RhPd2, thin film exposing the (0001) face, t_film ≈ 14 Å, surface ∥ parent {111}_cubic, outermost Pd → Cu by r²SCAN+rVV10 => average DOS within approximately ±0.2 eV of the Fermi level 1.002 states/eV per atom, spin polarisation near the Fermi level -43.16 %, largest on-site spin moment 0.825 Bohr magnetons
TiGeSi (P2/c), (001) surface, 6.5 Å film by DFT-PBEsol => average DOS within approximately ±0.2 eV of the Fermi level 0.769 states/eV per atom
PtNiSi2(1 0 0) surface (Pmn21), t_film = 3.5 Å by DFT (LDA) => average DOS within approximately ±0.2 eV of the Fermi level 0.733 states/eV per atom
Pd3P, thin film exposing the (010) face, thickness ~7 Å, Au replacing the outermost Pd atoms by r²SCAN+SOC => average DOS within approximately ±0.2 eV of the Fermi level 0.352 states/eV per atom
FeCl2 (R-3m), ultrathin sheet, layer number N = 1 by DFT-PBE => average DOS within approximately ±0.2 eV of the Fermi level 0.745 states/eV per atom, spin polarisation near the Fermi level -100 %, largest on-site spin moment 3.434 Bohr magnetons
CrSi2-type TaGe2(0001) surface, t_film = 4.5 Å by DFT-r2SCAN => average DOS within approximately ±0.2 eV of the Fermi level 0.515 states/eV per atom
SrAgCuSi(11-20) surface (R3m), t_film = 6.3 Å by DFT (LDA) => average DOS within approximately ±0.2 eV of the Fermi level 0.473 states/eV per atom
CoNiCdGe(1 1 0) surface (P4mm), t_film = 6.0 Å by DFT-PBEsol => average DOS within approximately ±0.2 eV of the Fermi level 0.834 states/eV per atom
TaC (F-43m), (110) surface, 17.0 Å film by DFT-PBEsol => average DOS within approximately ±0.2 eV of the Fermi level 0.372 states/eV per atom
alpha-ZrSi(0 0 1) surface, t_film = 7.9 Å by DFT (LDA) => average DOS within approximately ±0.2 eV of the Fermi level 0.868 states/eV per atom
Pt3Zn, thin film exposing the (111) face, thickness ~9 Å, Al replacing the outermost Zn atoms by DFT-PBEsol => average DOS within approximately ±0.2 eV of the Fermi level 0.857 states/eV per atom
PtSeTe (P3m1), sheet, 3 layers by DFT (LDA) => average DOS within approximately ±0.2 eV of the Fermi level 0.302 states/eV per atom
WMo2(0 0 1) surface (I4/mmm), t_film = 14.1 Å by DFT-PBEsol => average DOS within approximately ±0.2 eV of the Fermi level 0.812 states/eV per atom
PtAs2(10-11) surface (P-3m1), t_film = 13.1 Å by DFT-PBE => average DOS within approximately ±0.2 eV of the Fermi level 0.497 states/eV per atom
AgCuS2(0 1 0) surface (P21/c), t_film = 9.3 Å by PBEsol+D3(BJ) => average DOS within approximately ±0.2 eV of the Fermi level 0.661 states/eV per atom
RuNiSi4(1 0 0) surface (C2/m), t_film = 18.8 Å by DFT-PBE => average DOS within approximately ±0.2 eV of the Fermi level 0.336 states/eV per atom
VCo2NiSi2 (P21/m), (010) surface, 5.3 Å film by DFT-r2SCAN => average DOS within approximately ±0.2 eV of the Fermi level 0.911 states/eV per atom
ordered WSi1.5Ge0.5(0 1 0) surface (Amm2), t_film = 9.1 Å by optB86b-vdW (remark: doubtful) => average DOS within approximately ±0.2 eV of the Fermi level 0.494 states/eV per atom
TaGeSi(0001) surface (P3212), t_film = 8.9 Å by DFT-PBEsol => average DOS within approximately ±0.2 eV of the Fermi level 0.707 states/eV per atom
Cu3Au-type PtCu3 by optB88-vdW => average DOS within approximately ±0.2 eV of the Fermi level 0.406 states/eV per atom
RuFe2Ni(1 1 0) surface (P4/mmm), t_film = 4.2 Å by DFT-PBE => average DOS within approximately ±0.2 eV of the Fermi level 1.435 states/eV per atom, spin polarisation near the Fermi level 5.62 %, largest on-site spin moment 2.971 Bohr magnetons
TiSi, thin film exposing the (010) face, ~8 Å thick by WC => average DOS within approximately ±0.2 eV of the Fermi level 0.870 states/eV per atom
FePd2Ni4(1 0 0) surface (C2/m), t_film = 4.2 Å by DFT-PBEsol => average DOS within approximately ±0.2 eV of the Fermi level 1.592 states/eV per atom, spin polarisation near the Fermi level -79.50 %, largest on-site spin moment 2.991 Bohr magnetons
VSnSe4 (P2/m) by DFT (LDA) => average DOS within approximately ±0.2 eV of the Fermi level 0.571 states/eV per atom, spin polarisation near the Fermi level 31.29 %, largest on-site spin moment 0.774 Bohr magnetons